Simulation summary

transition-state theory on optB88-vdW//r2SCAN+rVV10 predicts that tetrakis(dimethylamido)hafnium adsorbed on a full inhibitor layer of 1,2,4-triazole (bound by triazole + OH* → C2H2N3* + H2O; 4.2 per nm²), less one molecule per cell, on amorphous HfO2 with 6.7 OH per nm² (1.19 nm² cell, gas at 10 Pa) (remark: not checked against measurements; one patch of a glass that a learned potential made; with estimated vibrations) has a log10 of the equilibrium fractional coverage by the intact molecule at 250 °C, ignoring reactions of -8.2.